{"formula": "amorphous HfO2 with 6.7 OH per nm²", "case": "reaction [C6H6N]* + Hf(NO3)4 → NO3* + [C6H6N]Hf(NO3)3 at a full inhibitor layer of aniline (bound by aniline + OH* → C6H6N* + H2O; 4.2 per nm²), less one molecule per cell,, 1.19 nm² cell", "xc": "HSE06-D3(BJ)//r²SCAN+rVV10", "remark": "not checked against measurements; from a constrained structure, not a true saddle; one patch of a glass that a learned potential made", "apparent activation energy relative to the separated reactants [eV]": 0.28, "Ea from the adsorbed state [eV]": 1.06}
{"formula": "clean (110) surface of molybdenum", "case": "tricarbonyl(cycloheptatriene)molybdenum adsorbed on a full inhibitor layer of acetic acid (bound by AcOH → C2H3O* + O* + ½ H2; 3.9 per nm²), less one molecule per cell,, lateral cell area: 1.54 nm²", "xc": "rev-vdW-DF2//r²SCAN+rVV10", "remark": "not checked against measurements", "adsorption energy of the intact molecule, negative when bound [eV]": -1.49}
{"formula": "clean (111) surface of copper", "case": "reaction Ru(EtCp)2 → C14H17Ru* + H* (by C-H scission; Ru(EtCp)2 = bis(ethylcyclopentadienyl)ruthenium) at a full inhibitor layer of butanoic acid (bound by nPrCOOH → C4H7O2* + ½ H2; 6.1 per nm²), less one molecule per cell,, lateral cell area: 1.48 nm²", "xc": "rev-vdW-DF2//r²SCAN+rVV10", "remark": "not checked against measurements; an unconfirmed saddle; the inhibitors move aside, over an unknown barrier", "apparent activation energy relative to the separated reactants [eV]": 2.02, "Ea from the adsorbed state [eV]": 2.49, "change in transition-state energy on inhibition, inhibited minus uninhibited, most favourable site on each surface [eV]": 1.68}
{"formula": "bare Ru(0001)", "case": "reaction HfCp(NMe2)3 → Hf(C5H5)(NMe2)2* + NMe2* (HfCp(NMe2)3 = (cyclopentadienyl)tris(dimethylamido)hafnium) at a full inhibitor layer of butyltrihydroxysilane (bound by Si(nBu)(OH)3 → SiC4H11O3* + ½ H2; 5.1 per nm²), less one molecule per cell,, 1.57 nm² cell, gas at 10 Pa", "xc": "transition-state theory on optB88-vdW//r²SCAN+rVV10", "remark": "not checked against measurements; from a constrained structure, not a true saddle; the reference layer relaxed to a lower form; with estimated vibrations", "lg(k/s⁻¹) for the reaction starting from the adsorbed state, 250 °C": -42.6}
{"formula": "a-Al2O3 slab with 7.2 surface OH per nm²", "case": "diethylzinc adsorbed on a full inhibitor layer of aniline (bound by aniline + OH* → C6H6N* + H2O; 4.5 per nm²), less one molecule per cell,, 1.11 nm² periodic slab, gas held at 10 Pa", "xc": "transition-state theory on HSE06-D3(BJ)//r²SCAN+rVV10", "remark": "not checked against measurements; crowded by its periodic images; one patch of a glass that a learned potential made; the slab has a lower form; with estimated vibrations", "log10(equilibrium coverage) of the molecularly adsorbed species at 250 °C, as a fraction of sites and with reactions neglected": -7.7}
{"formula": "clean RuO2(110) surface", "case": "HfCl4 adsorbed on a full inhibitor layer of aniline (bound by aniline → C6H6N* + H*; 1.7 per nm²), less one molecule per cell,, 1.18 nm² periodic slab, gas held at 10 Pa", "xc": "transition-state theory on optB88-vdW//r²SCAN+rVV10", "remark": "not checked against measurements; its electronic state is in doubt; r2SCAN+rVV10's magnetism here may be an artefact; with estimated vibrations", "log10(equilibrium coverage) of the molecularly adsorbed species at 250 °C, as a fraction of sites and with reactions neglected": 0.0}
{"formula": "clean (110) surface of tungsten", "case": "tetrakis(ethylmethylamido)hafnium adsorbed on a full inhibitor layer of butanethiol (bound by BuSH → C4H9S* + ½ H2; 6.1 per nm²), lateral cell area: 1.48 nm²", "xc": "r²SCAN+rVV10", "closest H···H contact between the adsorbed molecule and the inhibitor layer [Å]": 2.22, "height of the precursor's Hf relative to the undisturbed layer's topmost non-H atom [Å]": 4.6, "q_Bader of the adsorbed molecule [e]": 0.01}
{"formula": "Cu2O(100) with 5.6 μ-OH per square nanometre (modelling native copper oxide) carrying the O-MoOCl3* from O-H* + MoOCl4 → O-MoOCl3* + HCl", "case": "H2 adsorbed, lateral cell area: 1.43 nm²", "xc": "transition-state theory on optB88-vdW//r²SCAN+rVV10", "remark": "not checked against measurements; the precursor's own reaction is doubtful", "Arrhenius activation energy Ea,des for desorption of the intact molecule, T = 250 °C [eV]": 0.03, "decadic logarithm of the molecular desorption rate constant in s⁻¹ at 150 °C": 12.0, "decadic logarithm of the molecular desorption rate constant in s⁻¹ at 250 °C": 12.0, "decadic logarithm of the molecular desorption rate constant in s⁻¹ at 350 °C": 12.1, "decadic logarithm of the molecular desorption rate constant in s⁻¹ at 450 °C": 12.1}
{"formula": "amorphous InGaZnO4 with 6.9 OH per nm²", "case": "tricarbonyl(2,3-dimethylbutadiene)ruthenium adsorbed, 1.16 nm² cell", "xc": "HSE06-D3(BJ)//r²SCAN+rVV10", "remark": "not checked against measurements; one patch of a glass that a learned potential made; the slab has a lower form", "adsorption energy of the intact molecule, negative when bound [eV]": -0.96}
{"formula": "(101) face of α-cristobalite (SiO2) bearing 4.9 silicon–hydrogen bonds per square nanometer", "case": "reaction Si-H* + RuCp2 → Si-Ru(C5H5)* + CpH (RuCp2 = bis(cyclopentadienyl)ruthenium), 1.63 nm² periodic slab, gas held at 10 Pa", "xc": "transition-state theory on optB88-vdW//r²SCAN+rVV10", "remark": "r2SCAN+rVV10 missed its lab check on sticking probabilities", "log10(net TOF / s⁻¹) at 150 °C, without competing reactions": -21.5, "log10(net TOF / s⁻¹) at 250 °C, without competing reactions": -16.4, "log10(net TOF / s⁻¹) at 350 °C, without competing reactions": -13.1, "log10(net TOF / s⁻¹) at 450 °C, without competing reactions": -10.8}
{"formula": "amorphous MoO3 with 4.1 OH/nm² (model of the native oxide on Mo)", "case": "tetrakis(dimethylamido)hafnium adsorbed on a full inhibitor layer of pyridine (bound by pyridine → C5H4N* + H*; 2.0 per nm²), lateral cell area: 1.46 nm²", "xc": "HSE06-D3(BJ)//r²SCAN+rVV10", "remark": "not checked against measurements; its electronic state is in doubt; one patch of a glass that a learned potential made", "adsorption energy of the intact molecule, negative when bound [eV]": -1.04}
{"formula": "4H-SiC(0001), with one H on each top Si atom", "case": "reaction Si-H* + MoF6 → Si-MoF5* + HF, 0.98 nm² cell, gas at 10 Pa", "xc": "transition-state theory on HSE06-D3(BJ)//r²SCAN+rVV10", "remark": "r2SCAN+rVV10 missed its lab check on sticking probabilities; an electron probably moves on adsorption; its electronic state is in doubt; on the hexagonally stacked one of this polytype's two terraces; with estimated vibrations", "lg(k/s⁻¹) for the reaction starting from the adsorbed state, 250 °C": -9.8}
{"formula": "H/O/TiN(111) with a full O layer on the next-layer N sites and an H:O ratio of 1:3, H sitting on O", "case": "reaction O-H* + MoO2(acac)2 → O-MoO2(acac)* + Hacac (MoO2(acac)2 = bis(acetylacetonato)dioxomolybdenum), lateral cell area: 1.62 nm²", "xc": "r²SCAN+rVV10", "remark": "not checked against measurements; a structure isn't fully relaxed; other bonds change too", "energy of the adsorbed products relative to the separated reactants [eV]": -1.28, "energy of desorption of the volatile product [eV]": 1.02}
{"formula": "β-Si3N4(0001) with 6.0 OH and 6.0 NH per nm², carrying the product of Mo(cht)(CO)3 → Mo(cht)(CO)2* + CO", "case": "reaction Mo(cht)(CO)2* + H2 → Mo(cht)(CO)(H2)* + CO, 1.50 nm² periodic slab, gas held at 10 Pa", "xc": "transition-state theory on HSE06-D3(BJ)//r²SCAN+rVV10", "remark": "not checked against measurements; a lower path may exist; the precursor's own reaction is doubtful; the slab has a lower form", "lg(k/s⁻¹) for the reaction starting from the adsorbed state, 250 °C": -4.7}
{"formula": "clean (111) surface of iridium", "case": "reaction MoO2Cl2 → MoO2Cl* + Cl* at a full inhibitor layer of aniline (bound by aniline → aniline*; 1.3 per nm²), lateral cell area: 1.59 nm²", "xc": "r²SCAN+rVV10", "remark": "not checked against measurements", "apparent activation energy relative to the separated reactants [eV]": -2.90, "change in transition-state energy on inhibition, inhibited minus uninhibited, most favourable site on each surface [eV]": -0.49, "energy of the adsorbed products relative to the separated reactants [eV]": -3.06}
{"formula": "θ-TaN(0001) terminated by a full layer of NH at the next N sites", "case": "reaction N-H* + MoF6 → N-MoF5* + HF, lateral cell area: 0.89 nm²", "xc": "RPBE//r²SCAN+rVV10", "remark": "r2SCAN+rVV10 missed its lab check on barriers; includes a rearrangement of the surface; its electronic state is in doubt", "Ea from the adsorbed state [eV]": 2.23}
{"formula": "Si(100)-(2×1), with one H on each dimer atom, carrying the product of Mo(C6H6)2 → Mo(C6H6)* + C6H6", "case": "H2 adsorbed, lateral cell area: 1.18 nm²", "xc": "transition-state theory on optB88-vdW//r²SCAN+rVV10", "remark": "not checked against measurements; a bond of the adsorbed molecule is much longer than in the gas; the precursor's own reaction is doubtful", "Arrhenius activation energy Ea,des for desorption of the intact molecule, T = 250 °C [eV]": 0.57, "decadic logarithm of the molecular desorption rate constant in s⁻¹ at 150 °C": 8.7, "decadic logarithm of the molecular desorption rate constant in s⁻¹ at 250 °C": 10.0, "decadic logarithm of the molecular desorption rate constant in s⁻¹ at 350 °C": 10.9, "decadic logarithm of the molecular desorption rate constant in s⁻¹ at 450 °C": 11.6}
{"formula": "a-Ta2O5 (4.7 OH/nm²) bearing O-MoH(C5H5)2* formed by O-H* + Cp2MoH2 → O-MoH(C5H5)2* + H2", "case": "reaction MoH(C5H5)2* + H2 → MoH2(C5H5)2* + H* (with that H on an atom that held the fragment, and then MoC10H12 leaves to the gas), 1.27 nm² periodic slab, gas held at 10 Pa", "xc": "transition-state theory on HSE06-D3(BJ)//r²SCAN+rVV10", "remark": "not checked against measurements; one patch of a glass that a learned potential made; the precursor's own reaction is doubtful; the slab has a lower form", "Ea for desorption of the gaseous product (Arrhenius, 250 °C) [eV]": 1.47, "log10 of the first-order rate constant for desorption of the gaseous product in s⁻¹ at 250 °C": 4.3}